Calculated properties

Within DFT (PBEsol), the In5NP2As2(010) surface [Cm] (6.1 Å thick) is found to have an E_vac − E_CBM of 4.40 eV.
the ZnTiO3(001) surface [P-1] (10.0 Å thick) was studied in hybrid DFT (HSE06), where its E_vac − E_CBM equals 3.55 eV.
Within hybrid DFT (HSE06), a sheet of AlGeTe3 is found to have an E_vac − E_CBM of 3.80 eV.
the PbSnS2(010) surface [C2/m] (6.2 Å thick) was studied in hybrid DFT (HSE06), where its E_vac − E_CBM equals 3.53 eV.